Q: What does r²SCAN+rVV10 give for the etch reaction FeCl2(s) + CO(g) → FeCl2(CO)(g) of bulk crystalline FeCl₂ (space group C2/m)?
A: The overall reaction energy per removed atom is 1.20 eV.

Q: What does RPBE//r²SCAN+rVV10 give for the etch reaction MgO(s) + 2 HCl(g) + TMEDA(g) → MgCl2(TMEDA)(g) + H2O(g) (TMEDA = tetramethylethylenediamine) of bulk MgO (space group Fm-3m) (remark: only r2SCAN+rVV10 has a lab check's verdict)?
A: The overall reaction energy per removed atom is -1.08 eV.

Q: What does r²SCAN+rVV10 give for the reaction La* + 3 F* + Ga(NMe2)3(g) → La vacancy + LaF2(NMe2)(g) + GaF(NMe2)2(g) at a top La atom (originally bonded to 9 F) on LaF₃ (0001) (1.33 nm² surface cell) (remark: this method missed its lab check on which materials etch)?
A: The overall reaction energy per removed atom is 7.07 eV.

Task: estimate the RPBE//r²SCAN+rVV10 result for the etch reaction NiCl2(s) + 2 CNCH3(g) → NiCl2(CNCH3)2(g) of bulk crystalline NiCl₂ (space group R-3m) (remark: only r2SCAN+rVV10 has a lab check's verdict; another spin state is close in energy).
Answer: overall reaction energy per removed atom -1.49 eV

Q: What does rev-vdW-DF2//r²SCAN+rVV10 give for the reaction Zr* + 4 F* + 3 Hacac(g) → Zr vacancy + ZrF(acac)3(g) + 3 HF(g) at a top Zr atom (originally bonded to already come out onto the surface, 6.4 Å from its site, and has 6 F) on fluorinated (1̄11) facet of m-ZrO₂ carrying 18.0 F per square nanometre (rebuilt surface structure, A_cell = 1.33 nm²) (remark: r2SCAN+rVV10 missed its lab check on which materials etch; the surface has many rebuilt forms, and lower ones may exist; the surface is metastable, as it has a lower form)?
A: The overall reaction energy per removed atom is 2.11 eV.

Q: What does ωB97M-V//r²SCAN+rVV10 give for the reaction Hf* + 4 F* + 3 HCOOH(g) → Hf vacancy + HfF(HCOO)3(g) + 3 HF(g) at a top Hf atom (originally bonded to 6 F) on HfF4(100) (1.52 nm² cell) (remark: r2SCAN+rVV10 missed its lab check on which materials etch)?
A: The overall reaction energy per removed atom is 3.98 eV.

Task: estimate the r²SCAN+rVV10 result for the reaction Al* + 3 F* + SiBr4(g) → Al vacancy + AlF2Br(g) + SiFBr3(g) at a top Al atom (originally bonded to 2 O and 2 F) on amorphous Al2O3 with 7.2 F per nm² (1.11 nm² cell) (remark: this method missed its lab check on which materials etch; one patch of a glass that a learned potential made; the surface is metastable, as it has a lower form).
Answer: overall reaction energy per removed atom 2.99 eV

Task: estimate the r²SCAN+rVV10 result for the etch reaction CoCl2(s) + 2 HBr(g) → CoBr2(g) + 2 HCl(g) of bulk CoCl2 (space group R-3m).
Answer: overall reaction energy per removed atom 2.03 eV

Task: estimate the RPBE//r²SCAN+rVV10 result for the reaction Al* + 3 F* + 2 Hhfac(g) → AlF(hfac)2(g) + 2 HF(g) at the added Al atom (originally bonded to 5 F) on α-AlF₃ (011̄2) surface with one additional AlF₃ unit on it (1.92 nm² surface cell) (remark: r2SCAN+rVV10 missed its lab check on which materials etch).
Answer: overall reaction energy per removed atom 1.35 eV

Q: What does r²SCAN+rVV10 give for the reaction Hf* + 4 F* + 2 HNMe2(g) → Hf vacancy + HfF2(NMe2)2(g) + 2 HF(g) at a top Hf atom (originally bonded to 5 F and 1 O) on amorphous HfO2 with 6.7 F per nm² (1.19 nm² cell) (remark: this method missed its lab check on which materials etch; one patch of a glass that a learned potential made; the surface is metastable, as it has a lower form)?
A: The overall reaction energy per removed atom is 6.57 eV.

Task: estimate the rev-vdW-DF2//r²SCAN+rVV10 result for the etch reaction ScF3(s) + NH3(g) → ScF3(NH3)(g) of bulk crystalline ScF₃ (space group Pm-3m) (remark: only r2SCAN+rVV10 has a lab check's verdict).
Answer: overall reaction energy per removed atom 1.84 eV

Q: What does ωB97M-V//r²SCAN+rVV10 give for the reaction Zn* + 2 HCl(g) + CH3CN(g) → Zn vacancy holding 2 H + ZnCl2(CH3CN)(g) at a top Zn atom (originally bonded to 3 O) on clean (101̄0) facet of wurtzite-structure ZnO (1.34 nm² surface cell) (remark: not checked against measurements)?
A: The overall reaction energy per removed atom is -1.85 eV.

Task: estimate the ωB97M-V//r²SCAN+rVV10 result for the reaction Ga* + 3 F* + 3 Hhfac(g) → Ga(hfac)3(g) + 3 HF(g) at the added Ga atom (originally bonded to 6 F) on GaF3(01-12) with one added GaF3 unit (2.01 nm² cell) (remark: r2SCAN+rVV10 missed its lab check on which materials etch).
Answer: overall reaction energy per removed atom 1.20 eV

Q: What does RPBE//r²SCAN+rVV10 give for the reaction Mg* + 2 F* + 2 pyridine(g) → Mg vacancy + MgF2(py)2(g) (py = pyridine) at a top Mg atom (originally bonded to 5 F) on MgF₂ (110) (1.58 nm² surface cell) (remark: not checked against measurements)?
A: The overall reaction energy per removed atom is 2.46 eV.

Q: What does r²SCAN+rVV10 give for the reaction Mg* + 2 Cl* + 2 C2H6(g) → Mg vacancy + Mg(C2H5)2(g) + 2 HCl(g) at a top Mg atom (originally bonded to 5 Cl) on MgCl₂ (101̄4) (1.56 nm² surface cell) (remark: this method missed its lab check on which materials etch)?
A: The overall reaction energy per removed atom is 8.43 eV.

Task: estimate the r²SCAN+rVV10 result for the reaction Zn* + 2 F* + pyridine(g) → Zn vacancy + ZnF2(py)(g) (py = pyridine) at a top Zn atom (originally bonded to 5 F) on ZnF₂ (110) (1.65 nm² surface cell) (remark: not checked against measurements).
Answer: overall reaction energy per removed atom 2.83 eV